Computed values

According to HISS, a vanadium substitutional on silicon next to the carbon vacancy in 4H-carborundum (space group P6_3mc, hexagonal) (h site of C, k site of Si, net magnetization 1 μB in the +2 charge state and 2 μB in the +1 charge state, +1 charge state in a metastable structure) (remark: such barriers missed their lab check, and real ones can be far lower) has a Marcus capture barrier (hole capture at charge +1) of 0.00 eV. According to HISS, a strontium substitutional on gallium in monoclinic gallia (Ga site with 6 O ligands, mean bond length 2.00 Å, net spin moment 2 μB when the charge is +1 and 1 μB when it is 0, metastable geometry at charge 0) (remark: the same atoms are lower as another defect; such barriers missed their lab check, and real ones can be far lower) has a Marcus capture barrier (electron capture at charge +1) of 1.45 eV. At the DFT-r2SCAN level, a carbon substitutional on oxygen in monoclinic zirconium oxide (oxygen site having 3 zirconium neighbours, mean distance 2.09 Å, excess of spin-up over spin-down worth 0 μB at charge +4 and 1 μB at charge +3) (remark: it has rearranged away from the named sites; such barriers missed their lab check, and real ones can be far lower) shows a Marcus capture barrier (electron capture at charge +4) of 0.34 eV. At the DFT-HSE06 level, a nitrogen substitutional on arsenic next to the arsenic vacancy in zinc-blende gallium(III) arsenide (space group F-43m, cubic) (spin magnetic moments of 0 and 1 μB in charge states +3 and +2, respectively) (remark: one charge is never the lowest (negative U); other motions may carry the capture; such barriers missed their lab check, and real ones can be far lower) shows a Marcus capture barrier (electron capture at charge +3) of 0.28 eV.